Computed values

r2SCAN+rVV10 predicts that BiRu2O6 (bismuth ruthenium oxide) (space group No. 162) has a magnetic moment of 0.00 Bohr magnetons per atom.

r2SCAN predicts that a neutral S monovacancy in LiSr3GaAs2S2 (space group No. 10) has a total magnetic moment difference (cell with one vacancy minus perfect cell) of 0.00 μB.